Simulation summary

a-InGaZnO (In:Ga:Zn = 4:2:3), In atom (bonded to 6 O; 3.49 Å from the defect) at an O vacancy (charge 0; the missing O was bonded to 3 In; nearest metals In at 1.6 Å, In at 2.0 Å, In at 2.2 Å, Ga at 3.0 Å and Zn at 3.2 Å) | r²SCAN (remark: such values missed their lab check, which had only other elements; a learned potential made the glass) | C_Q (e²qQ/h) of ¹¹⁵In -208 MHz | asymmetry parameter η of the electric field gradient tensor 0.14
vacancy of S beside a vacancy of S across the layer in free-standing monolayer GeS (puckered) | dielectric-dependent range-separated hybrid r2SCAN (remark: the defect holds the carrier little better than the perfect sheet does; an unsure charge correction; such values missed their lab check) | charge-state transition level (+2/+1) referenced to the VBM -0.01 eV | charge-state transition level (+2/+1) under the CBM 3.47 eV | absolute (+2/+1) transition level (vacuum level = 0) -6.15 eV